Calculated properties

K2Cd2SSe2 [C2/m] | r2SCAN | mean Se–neighbor distance (3 nearest neighbors): 2.718 Å
VCo2Pt [P4/mmm], Mn_Co defect, 1/16 substitution | r2SCAN (remark: doubtful) | N(E) within ~0.4 eV of EF: 0.682 states/eV per atom | spin polarization near EF: -79.24 % | net spin magnetisation per cell: 9.123 μ_B | maximum site-projected spin moment: 3.277 μ_B
Sc8Cu8PO15 [P3m1] | r2SCAN+rVV10 | maximum site-projected spin moment: 0.215 μ_B
Co5NiGa6, (010)-cut slab, ~12 Å slab cut parallel to the {110} planes of the cubic parent structure | HSE06 | N(E) within ~0.2 eV of EF: 0.166 states/eV per atom | spin polarization near EF: 47.71 % | maximum site-projected spin moment: 1.762 μ_B
Nb6PdGa [Pm-3], neutral Pd-on-Ga antisite, 32-atom cell | HSE06 | N(E) within ~0.4 eV of EF: 0.908 states/eV per atom
Ru7Rh2Pt5 [P3m1], Fe_Rh defect (next to 3 Pt, 6 Rh and 3 Ru), 25% Fe doping | r2SCAN (remark: doubtful) | net spin magnetisation per cell: 2.281 μ_B
ScSe2 [P-1], two-dimensional (2D) nanosheet, 2L | r2SCAN+D3(BJ) | EA: 4.74 eV
Pd5S2 [P-1], Cu_Pd defect (10-fold site), 1/20 substitution | LDA (remark: doubtful: it includes the strain energy of another functional's geometry) | energy of substitution: 0.17 eV
Sc2MnPt9 [P4/mmm], neutral N interstitial, 24-atom cell, from the pure elements | MACE-MPA-0 (machine-learned potential) | ΔEf: 2.07 eV
Sr2RuRhSi2 [P-4m2], Ge_Si defect, 25% Ge doping | PBEsol | unit-cell parameter a: 4.196 Å | c-axis length: 7.648 Å | ⟨d⟩ from the doped site to its 4 NNs: 2.479 Å | relative variation of the volume per atom: -0.449 %
Al2O3 [Pm], Cd substituting for Al (site 6 of 6), 1 in 12 | HSE06 | theoretical largest spacing between adjacent energy levels near the Fermi level: 4.297 eV | theoretical ε(lowest unoccupied) − ε(highest occupied): 0.821 eV | net spin magnetisation per cell: 1 μ_B | maximum site-projected spin moment: 0.351 μ_B; vs experiment: undoped Al2O3 (α, R-3c): band gap = 8.8 eV (300 K)
CsCl-type TiRu, Nb_Ru defect, 6.25% Nb doping | PBEsol | N(E) within ~0.4 eV of EF: 0.434 states/eV per atom